DFT results

Formula & Case & Functional & Remark & Result \\
\hline
Ni(CO)$_4$ adsorbed on Ni-terminated δ-Ni$_2$Si(100) (axes b < a < c) precovered with 5.7 CH$_3$ per nm² & slab area 1.05 × 10⁻¹⁴ cm² per cell & RPBE//rev-vdW-DF2 & the same calculation in rev-vdW-DF2 missed its lab check on clean surfaces; the layer rearranges into a higher form than its reference, and a lower one may exist; it may split as it lands & adsorption energy (negative if bound) 0.21 eV \\
PH$_3$ on the GaN(10-10) surface, terminated by F on the outermost Ga and H on the outermost N, one per atom & not dissociated, surface concentration 1.01E14 cm-2 & RPBE-D3//r2SCAN+rVV10 & not checked against measurements & adsorption energy (negative if bound) -0.38 eV \\
adsorbed CH$_3$OH on Ir(111) with preadsorbed PF$_3$ at 2.9 per nm² & slab area 1.03 × 10⁻¹⁴ cm² per cell & r2SCAN+rVV10//rev-vdW-DF2 & the same calculation in rev-vdW-DF2 missed its lab check on clean surfaces & adsorption energy (negative if bound) -0.92 eV; change in adsorption energy from the clean surface (positive if weaker) -0.02 eV \\
SiMe3Cl adsorbed on fluorinated wurtzite ZnO(0001), with 5.6 bridging F per nm² & not dissociated, surface concentration 0.92E14 cm-2 & r2SCAN+rVV10 & not checked against measurements; the slab has an unscreened polarization field; at best metastable, as a reacted form is lower in r2SCAN+rVV10; a bond of the surface opens & adsorption energy (negative if bound) -1.02 eV \\
WCl$_6$* on Si-terminated tetragonal WSi$_2$(112) with H* preadsorbed at 7.2 nm⁻² & slab area 1.24 × 10⁻¹⁴ cm² per cell & optB88-vdW//rev-vdW-DF2 & the same calculation in rev-vdW-DF2 missed its lab check on clean surfaces; the layer rearranges into a higher form than its reference, and a lower one may exist; a ligand has nearly left the adsorbed molecule & adsorption energy (negative if bound) -1.97 eV \\
CH$_4$ adsorbed on an α-cristobalite SiO$_2$(101) slab carrying 4.9 Cl per nm² & not dissociated, surface concentration 0.61E14 cm-2 & HSE06-D3//r2SCAN+rVV10 & not checked against measurements & adsorption energy (negative if bound) -0.15 eV \\
trifluoroacetylacetone (enol) adsorbed on Si(111), with one H on each top Si atom & coverage 0.87 per nm², intact & RPBE-D3//r2SCAN+rVV10 & not checked against measurements; at best metastable, as a reacted form is lower in r2SCAN+rVV10 & adsorption energy (negative if bound) -0.34 eV \\
Hf(NEtMe)4 adsorbed on hydroxylated β-Ga2O3(010), with 5.8 terminal OH and 5.8 bridging OH per nm² & coverage 0.49 per nm², intact & rev-vdW-DF2//r2SCAN+rVV10 & not checked against measurements; at best metastable, as a reacted form is lower in r2SCAN+rVV10 & adsorption energy (negative if bound) -1.05 eV \\
InMe3 adsorbed on bare zinc-blende ZnS(110) & coverage 0.82 per nm², intact & HSE06-D3//r2SCAN+rVV10 & the same calculation in r2SCAN+rVV10 missed its lab check & adsorption energy (negative if bound) -1.24 eV \\
AlH3(N(CH3)3) adsorbed on Al/Sc-terminated Al3Sc(111) precovered with 7.7 Br per nm² & slab area 1.16 × 10⁻¹⁴ cm² per cell & r2SCAN+rVV10//rev-vdW-DF2 & the same calculation in rev-vdW-DF2 missed its lab check on clean surfaces; an adsorbed state may be short-lived; only a state on top of the layer, and a chemisorbed one may have been missed; it may split as it lands & adsorption energy (negative if bound) -0.40 eV \\
CH$_3$ adsorbed on the Al-terminated (100) face of RuAl after preadsorption of 11.2 CO species per nm² & slab area 1.07 × 10⁻¹⁴ cm² per cell & RPBE//rev-vdW-DF2 & the same calculation in rev-vdW-DF2 missed its lab check on clean surfaces; the layer rearranges into a higher form than its reference, and a lower one may exist & adsorption energy (negative if bound) 0.12 eV; change in adsorption energy from the clean surface (positive if weaker) 2.16 eV \\
Ru(acac)2(CO)2 adsorbed on Ru(10-15) precovered with 5.9 Al per nm² & 1.69 nm² cell, acac: acetylacetonate & rev-vdW-DF2 & this method missed its lab check on clean surfaces & adsorption energy (negative if bound) -4.54 eV \\
hydroxylated rutile SnO$_2$(110) with 4.7 terminal OH and 4.7 bridging OH per nm², with NH$_2$ adsorbed & not dissociated, surface concentration 0.78E14 cm-2 & HSE06-D3//r2SCAN+rVV10 & not checked against measurements; depends on the slab's thickness; at best metastable, as a reacted form is lower in r2SCAN+rVV10 & adsorption energy (negative if bound) -0.42 eV \\
SiMe3Cl adsorbed on GaAs(110), with one OH on each top Ga and one H on each top As & not dissociated, surface concentration 0.74E14 cm-2 & RPBE-D3//r2SCAN+rVV10 & not checked against measurements; the surface is metastable, as it has a lower form; at best metastable, as a reacted form is lower in r2SCAN+rVV10 & adsorption energy (negative if bound) -0.52 eV \\
Ti[N(CH3)2]4 adsorbed on the clean (111) surface of Pd & not dissociated, surface concentration 0.95E14 cm-2 & rev-vdW-DF2 & the same calculation in r2SCAN+rVV10 missed its lab check & adsorption energy (negative if bound) -2.55 eV \\
MoH2Cp2 adsorbed on Mo(110) & - & r2SCAN+rVV10//rev-vdW-DF2 & the same calculation in rev-vdW-DF2 missed its lab check; an adsorbate's ring lies on the surface, and has nearly left its metal; some starts fell apart, so it may be short-lived & adsorption energy (negative if bound) -5.03 eV; formation energy (against Mo(s), CH4(g) and H2(g)) 8.15 eV \\
surface-bound SiI$_3$N(CH$_3$)$_2$ on (210)-oriented HfSi (silicon termination, axial lengths b < c < a) & - & optB88-vdW//rev-vdW-DF2 & the same calculation in rev-vdW-DF2 missed its lab check; an adsorbate has partly split; some starts fell apart, so it may be short-lived & adsorption energy (negative if bound) -2.58 eV; formation energy (against CH4(g), NH3(g), SiH4(g), HI(g) and H2(g)) -3.34 eV \\
BF$_3$ on fluorinated anatase-phase TiO$_2$(101) with terminal and bridging F densities of 5.2 and 5.2 nm⁻² & not dissociated, surface concentration 0.86E14 cm-2 & r2SCAN+rVV10 & not checked against measurements & adsorption energy (negative if bound) -0.30 eV \\
AlMe2(OiPr) adsorbed on amorphous Al2O3 with 7.2 F per nm² & not dissociated, surface concentration 0.90E14 cm-2 & RPBE-D3//r2SCAN+rVV10 & not checked against measurements; one small patch, and a learned potential made the glass; counts from the monomer, though the vapour can be largely dimers; the surface is metastable, as it has a lower form; a bond of the surface opens & adsorption energy (negative if bound) -2.49 eV \\
adsorbed 1,3-cyclohexadiene on Rh(111) at a CO precoverage of 7.9 nm⁻² & 1.01 nm² cell, chd: 1,3-cyclohexadiene & rev-vdW-DF2 & this method missed its lab check on clean surfaces & adsorption energy (negative if bound) -1.78 eV; change in adsorption energy from the clean surface (positive if weaker) 0.62 eV \\
SiHCl$_3$(ads) on CoSi$_2$(111) with Si termination and a precoverage of 16.1 Si/nm² & slab area 1.12 × 10⁻¹⁴ cm² per cell & r2SCAN+rVV10//rev-vdW-DF2 & the same calculation in rev-vdW-DF2 missed its lab check on clean surfaces & adsorption energy (negative if bound) -0.37 eV; change in adsorption energy from the clean surface (positive if weaker) 0.03 eV \\
NH$_2$ on the bare (110) surface of rutile GeO$_2$ & not dissociated, surface concentration 0.93E14 cm-2 & RPBE-D3//r2SCAN+rVV10 & not checked against measurements; depends on the slab's thickness & adsorption energy (negative if bound) -1.34 eV \\
MgCp2 adsorbed on W(110), with half a layer of O in threefold hollows (2×1) & not dissociated, surface concentration 0.88E14 cm-2 & r2SCAN+rVV10 & not checked against measurements; partly dissociated, with a bond stretched by over 18% & adsorption energy (negative if bound) -1.65 eV \\
MgCp2 adsorbed on amorphous HfO2 with 6.7 F per nm² & not dissociated, surface concentration 0.84E14 cm-2 & ωB97M-V//r2SCAN+rVV10 & not checked against measurements; partly dissociated, with a bond stretched by over 18%; one small patch, and a learned potential made the glass; the surface is metastable, as it has a lower form; a bond of the surface opens & adsorption energy (negative if bound) -1.48 eV \\
IrF6 adsorbed on Si-terminated IrSi(011) (axes b < a < c) precovered with 7.6 CH3 per nm² & slab area 1.57 × 10⁻¹⁴ cm² per cell & rev-vdW-DF2 & this method missed its lab check on clean surfaces; the layer rearranges into a higher form than its reference, and a lower one may exist & adsorption energy (negative if bound) -2.94 eV \\
C$_2$H$_6$ on an otherwise clean Ti(0001) surface & not dissociated, surface concentration 0.84E14 cm-2 & r2SCAN+rVV10 & this method missed its lab check; the slab's magnetism is unchecked; the slab's magnetism is probably much exaggerated & adsorption energy (negative if bound) -0.23 eV \\
MoCl$_5$/hexagonal La$_2$O$_3$(0001) (clean) & not dissociated, surface concentration 0.83E14 cm-2 & rev-vdW-DF2//r2SCAN+rVV10 & not checked against measurements & adsorption energy (negative if bound) -3.06 eV \\
RuO4 adsorbed on Ru/Si-terminated CsCl-type RuSi(110) precovered with 16.5 Ru per nm² & slab area 0.97 × 10⁻¹⁴ cm² per cell & r2SCAN+rVV10//rev-vdW-DF2 & the same calculation in rev-vdW-DF2 missed its lab check on clean surfaces; the surface itself rearranges; may include the slab's own magnetism; it may split as it lands & adsorption energy (negative if bound) -7.85 eV; change in adsorption energy from the clean surface (positive if weaker) -2.41 eV \\
RuCp2 adsorbed on bare β-Si3N4(10-10) & not dissociated, surface concentration 0.76E14 cm-2 & r2SCAN+rVV10 & not checked against measurements & adsorption energy (negative if bound) -1.94 eV \\
SiHCl$_3$ adsorbed on Si-terminated RhSi(011) (MnP type, axes b < a < c) carrying 10.1 preadsorbed F per nm² & slab area 1.58 × 10⁻¹⁴ cm² per cell & RPBE//rev-vdW-DF2 & the same calculation in rev-vdW-DF2 missed its lab check on clean surfaces; the surface itself rearranges; the layer rearranges into a lower form than its reference; may include a further rebuilding of the surface & adsorption energy (negative if bound) 0.65 eV \\
SiCl$_4$ on PtSi(011) (axes b < a < c), Si termination, precovered with 17.7 Pt per nm² & slab area 1.58 × 10⁻¹⁴ cm² per cell & rev-vdW-DF2 & this method missed its lab check on clean surfaces & adsorption energy (negative if bound) -0.62 eV \\
SiH4 adsorbed on Ni/Si-terminated NiSi(111) precovered with 8.6 CO per nm² & 1.16 nm² cell & rev-vdW-DF2 & this method missed its lab check on clean surfaces; the surface itself rearranges & adsorption energy (negative if bound) -0.27 eV; change in adsorption energy from the clean surface (positive if weaker) 0.00 eV \\